Calculated properties

Y₂GaSi₂ [P4/mbm] by r2SCAN -> worst-axis resistivity scaling figure of merit ρ0 × λ 21.9 ×10⁻¹⁶ Ω m²
2H-MoSe₂ [P6₃/mmc] by GW (G0W0@r2SCAN) -> computed energy gap 1.3 eV [measured: band gap = 1.1 eV (2H, indirect, bulk)]
C16H12Cl2O4 [P-1] by r2SCAN+rVV10 -> carbon 2p occupation number per atom 2.7, C 2p-band center vs. VBM (occupied states) -4.58 eV, hydrogen 1s occupation number per atom 0.7, H 1s-band center vs. VBM (occupied states) -5.27 eV, oxygen 2p occupation number per atom 4.5, O 2p-band center vs. VBM (occupied states) -3.51 eV
AgHg₂I [R3m] by r2SCAN+rVV10 -> m* of holes parallel to the (001) plane 0.35 m_e, effective hole mass along the crystallographic c axis 0.11 m_e
Ag₆InBi [Pmm2] by r2SCAN -> interband part of Im ε(ω) at a photon energy of 3 eV 11, interband part of Im ε(ω) at a photon energy of 5 eV 3.8
V₂RuGe [P2₁/m] by r2SCAN -> V–V nearest-neighbor distance 2.50 Å, nearest-neighbour bond length d(Ru–Ge) 2.52 Å
ordered AgInSe₁.₅S₀.₅ [C2] by r2SCAN+rVV10 -> elastic stiffness C44 20.0 GPa, elastic stiffness C55 11.0 GPa, elastic stiffness C66 21.5 GPa, elastic stiffness C15 -9.5 GPa, elastic stiffness C25 -1.2 GPa, elastic stiffness C35 1.1 GPa
GeTa₂O₆ [Cc] by r2SCAN -> elastic stiffness C46 14.6 GPa
Al2RhBr8 [C2/m] by r2SCAN+rVV10 shifted to the HSE06 gap -> static refractive index n(0) 1.91, ε_inf 3.66, n(589 nm) 1.98, birefringence Δn at long wavelengths 0.100, Δn at 589 nm 0.117, direct absorption onset at α = 1 μm⁻¹ 2.83 eV
NbNiGe2 [P4/nmm] by r2SCAN -> atomic volume 15 Å^3/atom
CaMn₃O₅ [P2₁/m] by HSE06 -> computed lowest direct bandgap 0.63 eV
Li₆HfZr₂N₆ [P-31m] by r2SCAN -> cohesion energy calculated with SO coupling 5.02 eV atom⁻¹
La₃Ga₅ [Cmcm] by r2SCAN -> interband part of Im ε(ω) at a photon energy of 3 eV 13, interband part of Im ε(ω) at a photon energy of 5 eV 11
CaYPd2 [Fm-3m] by r2SCAN -> ε′(633 nm) -8.6, ε2 at 633 nm 7.4
Cs₃Bi₂F₉ [P321] by r2SCAN -> cesium 5p occupation number per atom 6.0, Cs 5p-band center vs. VBM (occupied states) -6.48 eV, bismuth 6s occupation number per atom 1.8, Bi 6s-band center vs. VBM (occupied states) -7.54 eV, bismuth 6p occupation number per atom 1.0, Bi 6p-band center vs. VBM (occupied states) -4.16 eV
Tl₂NpBr₂Cl₄ [C2/m] by r2SCAN+U -> avg. Bader charge (Tl) 0.78 e, avg. Bader charge (Np) 2.28 e, avg. Bader charge (Br) -0.61 e, avg. Bader charge (Cl) -0.66 e
HfVO₄ [I4₁md] by HSE06 -> maximum absolute site-projected moment within V spheres 0.81 Bohr magnetons
SrZrTaIr₂ [I-4m2] by r2SCAN -> 4d-projected local density of states at the Fermi level per eV per strontium atom 0.38, 4d-projected local density of states at the Fermi level per eV per zirconium atom 0.68, 5d-projected local density of states at the Fermi level per eV per tantalum atom 0.91, 5d-projected local density of states at the Fermi level per eV per iridium atom 0.21
InTeF [P2₁/m] by r2SCAN+rVV10 -> E_above_hull 56 meV/atom, cohesive energy 3.45 eV atom⁻¹, mass per unit volume 5.81 g/cm3, formation energy with SOC -1.436 eV atom⁻¹
AgTi₄S₈ [R-3m] by r2SCAN (remark: metallic, and in good metals electrons carry most of the heat) -> ratio of bulk to shear moduli (K/G) 2.74, longitudinal elastic wave velocity (vl) 4.41 km s⁻¹, shear-wave speed cs 2.18 km s⁻¹, Debye-averaged speed of sound 2.45 km s⁻¹, Debye temperature θD 266 K, κ_min 0.65 W/(m·K)
TaNb₁₂Sn₃ [Pmmm] by r2SCAN -> atomic volume 19 Å^3/atom
YV₂Ru₂ [I4/mmm] by r2SCAN -> ωp 3.04 eV, r.m.s. Fermi speed 2.98 ×10⁵ m/s, ρ0λ product 16.4 ×10⁻¹⁶ Ω m², smallest intraband plasma frequency 2.90 eV, maximum plasma frequency 3.11 eV, figure of merit ρλ along the optimal transport axis 15.9 ×10⁻¹⁶ Ω m²
CeTe₄Br₆ [C2/m] by r2SCAN+rVV10 shifted to the HSE06 gap -> static refractive index n(0) 2.78, ε_inf 7.73, n(589 nm) 2.41, birefringence Δn at long wavelengths 0.954, Δn at 589 nm 0.423, direct absorption onset at α = 1 μm⁻¹ 1.27 eV
SrNiSi [P2₁/c] by r2SCAN -> unscreened Drude plasma frequency ħω_p 2.40 eV, unscreened plasma energy (minimum over polarisation directions) 1.75 eV, lowest bulk plasmon energy 12.92 eV, total solar absorptance of an opaque surface 49 %, luminous transmittance T_lum for a 10 nm thin film 35 %, width of the hyperbolic region 0.00 eV
Ag₅SeO₆ [C2/m] by r2SCAN -> interband part of Im ε(ω) at a photon energy of 3 eV 2.2, interband part of Im ε(ω) at a photon energy of 5 eV 3.6
Rb₃Na₂PbF₉ [P-3m1] by r2SCAN -> atomic volume 17 Å^3/atom
Ba₅P₈ [C2/m] by r2SCAN+rVV10 -> E_form -1.0 eV atom⁻¹
CsCmTe₄ [P4/nbm] by r2SCAN+rVV10 -> Te–Te nearest-neighbor distance 2.80 Å, dNN(Cm–Te) 3.24 Å, nearest-neighbour bond length d(Cs–Te) 3.91 Å
Ca₂LaAu₆ [P6/mmm] by r2SCAN -> Au–Au nearest-neighbor distance 2.70 Å, nearest-neighbour bond length d(Ca–Au) 3.27 Å, nearest-neighbour bond length d(La–Au) 3.28 Å
Ti₅S₈ [Pm] by r2SCAN+rVV10 -> mean Bader atomic volume of titanium 9.1 Å3, mean Bader atomic volume of sulfur 23.7 Å3
AuGe₄Te₅ [I4/mmm] by r2SCAN+rVV10 -> mean Bader atomic volume of gold 23.5 Å3, mean Bader atomic volume of germanium 19.6 Å3, mean Bader atomic volume of tellurium 30.3 Å3
Sr₆Co₃FeO₁₂ [C2] by r2SCAN+U -> effective mass of holes in the b direction 3.1 m_e, hole effective mass along the a axis 4.0 m_e, effective mass of holes along c* 46 m_e